interstitial H near the interface of SiO2 on Si0.75Ge0.25(001) strained to Si, 6.8 Å into the Si0.75Ge0.25 from interface 2, bonded to 1 Ge + 1 Si at charge +1, bonded to 1 Si at charge -1
functional: HISS
remark: one site in one model; shallow levels aren't counted; its depth differs with its charge
stable charge with the Fermi level at the VBM of Si0.75Ge0.25: 1 e
stable charge with the Fermi level at the CBM of Si0.75Ge0.25: -1 e

a Si vacancy near the interface of pseudomorphic Si0.75Ge0.25 on Si(001), 0.7 Å into the Si0.75Ge0.25 from interface 1, at a site bonded to 1 Ge + 3 Si
functional: TASK
remark: one site in one model; shallow levels aren't counted
stable charge with the Fermi level at the VBM of Si0.75Ge0.25: 0.00 e
stable charge with the Fermi level at the CBM of Si0.75Ge0.25: -2 e

an O vacancy with added F near the interface of HfO2/SiO2 on Si0.75Ge0.25(001) strained to Si, 0.1 Å into the amorphous SiO2 from interface 1, the upper (001) face of Si0.75Ge0.25 against SiO2
functional: DFT-r2SCAN
remark: one site in one model; shallow levels aren't counted
stable charge with the Fermi level at the VBM of Si0.75Ge0.25: 1 e
stable charge with the Fermi level at the CBM of Si0.75Ge0.25: -1 e